{"formula": "amorphous In-Ga-Zn-O (In:Ga:Zn = 5:1:6)", "case": "Ga atom (bonded to 4 O; 3.84 Å from the defect) at interstitial H (charge -1; as H on metal; nearest metals Zn at 1.7 Å, Zn at 1.7 Å, Zn at 1.8 Å, In at 2.9 Å and Zn at 3.3 Å)", "xc": "r²SCAN", "remark": "not checked against measurements; a learned potential made the glass; usually not the lowest form at this charge; includes a lasting rearrangement of the glass; without the cell's charged background, about 0.2 eV higher per unit of positive charge; with the core hole its sign may differ", "Ga 1s binding energy shift in the initial-state approximation, relative to the Ga mean in the pristine film [eV]": -0.09, "Ga 1s binding energy shift without final-state effects, relative to the same atom in the absence of the defect [eV]": 0.08}
{"formula": "the gas-phase ion-pair formation e⁻ + V(O)H → VH⁺ + O⁻ + e⁻", "xc": "r2SCAN-D4//ωB97X-D3(BJ)", "remark": "not checked against measurements", "thermochemical threshold at 0 K [eV]": 12.22}
{"formula": "reaction Co(Cp)* → Co* + (Cp)* on Al/Co-terminated CoAl(110)", "xc": "harmonic transition-state theory on optB88-vdW//rev-vdW-DF2", "remark": "the same calculation in rev-vdW-DF2 missed its lab check on barriers; the program warned about an electronic state; a much lower path may exist; DFT didn't follow the whole path", "300 °C reverse rate constant per site at unit coverages, log10(k/s⁻¹)": 8.6}
{"formula": "Mo", "sg": "Im3̄m", "case": "hop of a single Sb impurity into an adjacent Mo vacancy, jump distance 2.73 Å, fractional displacement (0.5, 0.5, 0.5)", "xc": "RPBE + a wind-force scattering model", "remark": "the same calculation in r2SCAN missed its lab check; its sign is often wrong in transition metals", "electron-wind coefficient K = Z*_wind ρ for current along the jump (negative for a push along the electron flow) [uOhm cm]": 78}
{"formula": "H_i defect in amorphous Ga-Zn oxide, cation ratio Ga:Zn = 1:1", "case": "structure 3, 162 atoms per cell, E_F = E_C, μ = ½E(H₂)", "xc": "HSE06 (relaxed in HSE06)", "remark": "a learned potential made the glass; not checked against measurements", "formation energy E^f[X^q] of the lowest-energy site, q = +1 [eV]": -0.50, "defect formation energy at the lowest-energy site (q = -1, only the hydride counted for q = -1) [eV]": -0.44}
{"formula": "scission of CH₃N(CH₃)CH₂CHN(CH₃)CH₃* into CH₃N(CH₃)CHCHN(CH₃)CH₃* and H* on the (100) face of the δ phase of Ni₂Si terminated by Ni (axes b < a < c)", "xc": "optB88-vdW//rev-vdW-DF2", "remark": "not checked against measurements", "surface reaction energy ΔE, each adsorbate in its own cell [eV]": 0.23}
{"formula": "amorphous In-Ga-Zn oxide (In:Ga:Zn = 1:3:2)", "case": "In atom (with a share of the trapped electrons; neighbours O at 2.09, 2.17, 2.25 and 2.40 Å; nearest metal Zn at 2.67 Å; 3.27 Å from the defect) at interstitial H (charge -1; as a hydroxyl; nearest metals Ga at 2.4 Å, Zn at 2.6 Å, In at 2.9 Å, Zn at 3.0 Å and Zn at 3.0 Å)", "xc": "HSE06 on r2SCAN geometries", "remark": "such values missed their lab check, which had only other elements; a learned potential made the glass; metals trap two of the electrons, and in HSE06 such forms are almost never as stable as charge +1; includes a lasting rearrangement of the glass; the sign means little, as η is near 1", "¹¹⁵In NMR quadrupolar coupling parameter C_Q [MHz]": -205, "asymmetry parameter of the nuclear quadrupole interaction": 0.94}
{"formula": "formation of the HfF₂(NH₃)⁺/F⁻ ion pair in electron collisions with free HfF₃(NH₃) molecules", "xc": "ωB97M-V//ωB97X-D3(BJ)", "remark": "not checked against measurements", "thermochemical threshold at 0 K [eV]": 9.31}